Cs2Ba2U2O9 (space group P-3m1) / r²SCAN / volume 18.7 A^3/atom